DFT results

According to TASK on r2SCAN geometries, F-43m BAs with [Si_B] = 2.3×10²¹ cm⁻³ (6.25% of B sites) (periodically doped with neutral impurities, r2SCAN cell parameters from before doping, excluding SOC) (remark: not checked against measurements; the Fermi level is uncertain) has a Fermi level position above the CBM of 0.468 eV.

According to HSE06 on r2SCAN geometries, F-43m BAs with [Se_As] = 2.3×10²¹ cm⁻³ (6.25% of As sites) (periodically doped with neutral impurities, r2SCAN cell parameters from before doping, excluding SOC) (remark: not checked against measurements) has a Fermi level position above the CBM of 0.435 eV.

According to r²SCAN, Zn2SnO4 (P4122) with F on 3.12% of the O sites (1.5×10²¹ cm⁻³) (periodic array of neutral dopants, site beside 3 Zn and 1 Sn, at the undoped r2SCAN lattice, site symmetry 1, no spin-orbit coupling) (remark: not checked against measurements; another form is close in energy, and other methods may prefer it) has a Fermi level position above the CBM of 1.366 eV.

At the TASK on r2SCAN geometries level, ZnO:Y (P6₃mc) with [Y] = 5.9×10²⁰ cm⁻³ (1.39% of Zn sites) (periodically doped with neutral impurities, r2SCAN cell parameters from before doping, excluding SOC) (remark: not checked against measurements) shows a rigid-band EF − E_CBM of the pure host at equal electron concentration of 0.789 eV and a N(EF) of the undoped host with rigid bands filled to the same electron concentration of 1.4e+21 per eV per cm³.